Computed values

compound & case & functional & remark & Si-H bond length of the adsorbed species [Å] & Si-Cl bond length of the adsorbed species [Å] \\
\hline
SiH3Cl adsorbed on the Si-terminated NbSi2(10-12) surface pre-covered by 16.3 F nm⁻² & A = 1.53 nm² & rev-vdW-DF2 & the surface itself rearranges; an adsorbed state may be short-lived; it may split as it lands; the layer has a lower arrangement that the search missed; may include a further rebuilding of the surface & 1.49 & 2.08 \\